{"formula": "θ-tantalum mononitride(20-21) surface", "sg": "P-6m2, #187", "xc": "r²SCAN", "surface formation energy [J/m2]": 3.2}
{"formula": "Be₅Mn₂Nb₄Si", "sg": "Amm2, #38", "xc": "r²SCAN", "net magnetization [Bohr magnetons per atom]": 0.0}
{"formula": "CsInPo₂", "sg": "I4/mcm, #140", "xc": "r2SCAN+rVV10", "formation energy with respect to competing phases [meV per atom]": -65}
{"formula": "defect chalcopyrite ZnGa2Te4", "sg": "I-4", "lab value": "density = 5.67 g/cm³ (defect chalcopyrite, structure uncertain)", "xc": "r2SCAN+rVV10", "mass per unit volume [g/cm3]": 5.64, "formation energy with respect to competing phases [meV per atom]": -17, "cohesive energy [eV per atom]": 2.98}
{"formula": "AlK₃Sb₂", "sg": "Ibam, #72", "xc": "r2SCAN+rVV10", "rigidity modulus [GPa]": 9, "E-modulus [GPa]": 23}
{"formula": "Ba₃Fe₂O₈", "sg": "C2/m, #12", "xc": "r²SCAN", "cell volume per atom [Å3/atom]": 16}
{"formula": "CaO₃V", "sg": "P4mm, #99", "xc": "HSE", "net magnetization [Bohr magnetons per atom]": 0.0}
{"formula": "LaNiS₅Y", "sg": "C2/m, #12", "case": "spin polarization neglected", "xc": "r2SCAN+rVV10", "mass per unit volume [g/cm3]": 4.57, "cohesive energy [eV per atom]": 5.22, "electronic density of states at the Fermi level N(E_F) [per eV per atom]": 0.327}
{"formula": "Ir₁₅Nb₂Ta₃", "sg": "R-3m, #166", "xc": "r²SCAN", "formation energy [eV per atom]": -0.7}
{"formula": "In2O", "sg": "P-3m1", "xc": "r2SCAN+U", "cell volume per atom [Å3/atom]": 21}
{"formula": "Ba2Ge2Bi", "sg": "Pmn21", "xc": "r²SCAN", "mass per unit volume [g/cm3]": 5.56, "formation energy with respect to competing phases [meV per atom]": 68, "cohesive energy [eV per atom]": 3.57}
{"formula": "MoS₄ScZn", "sg": "Imma, #74", "xc": "r²SCAN", "bulk modulus [GPa]": 87}
{"formula": "Cd₃IrO₆", "sg": "R3, #146", "xc": "LDA+U, by the generalised Bloch theorem", "pitch length of the magnetic spiral calculated with the generalized Bloch theorem [Å]": 16}
{"formula": "Al₂C₃N₆", "sg": "R-3c, #167", "xc": "r2SCAN+rVV10", "rigidity modulus [GPa]": 57, "E-modulus [GPa]": 146}
{"formula": "C₅TaW₄", "sg": "R3m, #160", "xc": "r²SCAN", "bulk modulus [GPa]": 384}
{"formula": "CoN₄Sc₂V", "sg": "C2/m, #12", "xc": "r²SCAN", "largest atomic magnetic moment [μ_B]": 1.80, "magnetization [T]": 0.00, "magnitude of the spin polarization at the Fermi level [%]": 0.00, "energy gain of the FM state over the most stable alternative spin configuration [meV per magnetic atom]": -45}
{"formula": "AsGa₂Pt₃", "sg": "Pnma, #62", "xc": "r²SCAN", "bulk modulus [GPa]": 156}
{"formula": "Co₇Ge", "sg": "Im-3m, #229", "xc": "r²SCAN", "net magnetization [Bohr magnetons per atom]": 1.6}
{"formula": "Al2GeS", "sg": "I-42d", "xc": "HSEsol", "formation energy [eV per atom]": -0.5}
{"formula": "CaCoCuF₇", "sg": "Imma, #74", "xc": "r2SCAN+U", "largest atomic magnetic moment [μ_B]": 2.79, "magnetization [T]": 0.00, "energy gain of the FM state over the most stable alternative spin configuration [meV per magnetic atom]": -28}
{"formula": "MgSe₃V₂", "sg": "P-6m2, #187", "xc": "r2SCAN+DMFT at 600 K", "DMFT fractional weight of one magnetic ion species in the states at the poorer gap edge [%]": 88}
{"formula": "YIn2N3", "sg": "Pmn21", "xc": "r²SCAN", "formation energy [eV per atom]": -0.7}
{"formula": "FeO₄Os", "sg": "Pnc2, #30", "xc": "r2SCAN+U", "formation energy [eV per atom]": -1.4}
{"formula": "Ga₂LaO₆Y", "sg": "Pmn2₁, #31", "xc": "r²SCAN", "cell volume per atom [Å3/atom]": 11}
{"formula": "NaCl-type thorium monoantimonide", "xc": "r2SCAN+rVV10", "rigidity modulus [GPa]": 35, "E-modulus [GPa]": 92}
{"formula": "Ba₄Mo₃O₁₂Tc", "sg": "Im-3m, #229", "xc": "r²SCAN", "rigidity modulus [GPa]": 94, "E-modulus [GPa]": 241}
{"formula": "B₂Co₄FeTi₃", "sg": "P4/mbm, #127", "xc": "r²SCAN", "rigidity modulus [GPa]": 131, "E-modulus [GPa]": 328}
{"formula": "C₄I₅K₄Pt₂Rb₅", "sg": "C2/m, #12", "xc": "rev-vdW-DF2", "net magnetization [Bohr magnetons per atom]": 0.0}
{"formula": "ScFeRu2", "sg": "Fm-3m", "xc": "r²SCAN", "calculated band-gap energy [eV]": 0.0}
{"formula": "P2SeS4", "sg": "C2", "xc": "r2SCAN, static, by perturbation theory", "static Kurtz–Perry coefficient d_KP [pm/V]": 18.04, "maximum co-polarised NLO coefficient d in the static limit [pm/V]": 27.43}
{"formula": "IrO₅Sr₃", "sg": "C2/c, #15", "xc": "HSE", "remark": "the magnetic order is undecided", "largest atomic magnetic moment [μ_B]": 0.51, "magnetization [T]": 0.03, "energy gain of the FM state over the most stable alternative spin configuration [meV per magnetic atom]": 1}
{"formula": "CaFe₁₄Mn₂O₂₄", "sg": "C2/m, #12", "xc": "r2SCAN+U, by a search for non-collinear orders", "M_tot (noncollinear) [μB per formula unit]": 40.00}